Computed values

## Lu6Ge4O17 in P2/c, (001) surface, terminated by Lu over O and O, from the bulk band edges
HSE06 results
E_vac − E_VBM: 6.37 eV

## antimony telluride in C2/m, I-for-Te substitution, Wyckoff position 4i (0.43, 0, 0.14), at the chemical potential limit that most favours the defect
r²SCAN+rVV10 with HSE06 band edges results
defect formation energy ΔHD,q (q = +1, EF = EV): 0.61 eV
defect formation energy ΔHD,q (q = 0, EF = EV): 1.13 eV
defect formation energy ΔHD,q (q = -1, EF = EV): 1.74 eV

## ZnNiP4O12 in C2/c, (100) surface, ending in O over PO, from the bulk band edges
r²SCAN+U results
EA: 4.16 eV

## Ru2Al3 in I4/mmm, (103) surface, terminated by Al over Ru
r2SCAN results
azimuthally averaged tensile surface stress: 3.1 N/m

## 4H-silicon carbide in P63mc, complex of the F interstitial and the O interstitial
HSE06 results
pairing energy (F(i) (q = +1) + O(i) (q = 0) -> (F(i)–O(i)) (q = +1), > 0 is attractive): 1.56 eV
pairing energy (F(i) (q = -1) + O(i) (q = 0) -> (F(i)–O(i)) (q = -1), > 0 is attractive): 1.23 eV

## monoclinic hafnium oxide, complex of a La-for-Hf substitution and a Si-for-Hf substitution
r2SCAN results
remark: some electrons of La_Hf–Si_Hf(-3) may be the host's own
transition level ε(-3/-1) measured from the VBM: 4.52 eV

## La3CuO6 in P2/m, single Cu ↔ La site swap, charge: 0
r2SCAN results
remark: ends as another defect, in which an exchanged atom lies far from the site that it was given
swap energy ΔE_swap for two nearby atoms: 0.94 eV

## calcium scandate in Fd-3m, H interstitial
DD-RSH-CAM results
transition level ε(-1/+1) measured from the VBM: 5.23 eV
transition level ε(-1/+1) measured down from the CBM: 2.16 eV

## AgMnTe4 in C2/m
r²SCAN+rVV10 results
N(EF) with SOC: 0.37 per eV per atom

## dolomite CaMg(CO3)2 in R-3, interstitial O
r²SCAN with HSE06 band edges results
remark: further charges may be stable
number of unpaired electrons per defect of charge +2: 0.00
number of unpaired electrons per defect of charge +1: 1
number of unpaired electrons per defect of charge 0: 0.00
number of unpaired electrons per defect of charge -2: 0.00

## ScF3 in P6/mmm, (21-30) surface, ending in half a plane of ScF over F
r2SCAN results
shift of the outer Sc atoms toward the vacuum, relative to the slab midplane: -0.72 Å
shift of the outer F atoms toward the vacuum, relative to the slab midplane: 0.81 Å

## In2Se2S in C2/m, S antisite on the In site, lattice site 4i, frac. coords [0.12, 0, 0.44]
r²SCAN+rVV10 with HSE06 band edges results
remark: The perfect crystal gains by a distortion that a defect or a carrier set off in another calculation, so it is probably unstable at 0 K, and these numbers are for the undistorted form
zero-phonon line for hole capture in charge state -1: 1.03 eV
relaxation energy E_rel (hole capture, initial charge -1): 0.48 eV
avg. phonon energy (h⁺ capture at q = -1): 15 meV
lower bound on the HR factor for hole capture at charge -1: 32.7
classical barrier ΔEb for non-radiative hole capture in the -1 charge state: 0.16 eV
photoluminescence peak energy for radiative recombination of a valence-band hole with the defect in charge state -1: 0.55 eV